r2SCAN run on Sr₄PtAu (P4/mmm, no. 123) finished: electronic DOS in a window of about ±0.2 eV centered on the Fermi energy = 0.598 states/eV per atom, Drude plasma energy ħω_p averaged over directions = 3.119 eV, ab-plane unscreened plasma frequency = 3.099 eV, intraband plasma energy for polarisation parallel to the c axis = 3.159 eV, ρ × λ (directional average) = 24.34 10⁻¹⁶ Ω m², in-plane ρλ product = 24.23 10⁻¹⁶ Ω m²